single Cd atom on S-deficient freestanding monolayer 1T-HfS₂, with a closest pair of S atoms removed from the top and bottom surfaces, at its adsorption site / r2SCAN+rVV10 / net atomic charge of Cd from Bader analysis: 0.07 e / shortest Cd–Hf distance d_min: 3.13 Å
tetragonal Ta₄N₃ [I4/mmm], cadmium interstitial migration, vacancy-ordered B1 superstructure / r²SCAN / Bader charge on Cd in the most stable configuration: -0.82 e / μ(Cd) in the lowest-energy state: 0 μB / defect-induced volume change upon relaxation, lowest-energy state: 18.7 Å^3 / d_min(Cd-Ta) in the lowest-energy configuration: 2.45 Å / d_min(Cd-N) in the lowest-energy configuration: 3.06 Å